optB88-vdW//rev-vdW-DF2 predicts that C2H4* → CH2CH* + H* on Ru(0001) already carrying 9.8 × 10¹⁴ CH/cm² (1.02 nm² surface supercell) (remark: the same calculation in rev-vdW-DF2 missed its lab check on clean surfaces' barriers; any barrier to entering the layer is left out) has a TS energy vs. gas-phase reactant of -0.35 eV.